## Al3 Co1 Ni2 Ru2(112̄0) surface (R3m, rhombohedral), thickness t = 8.2 Å
HSE06 results
E_vac − EF: 4.73 eV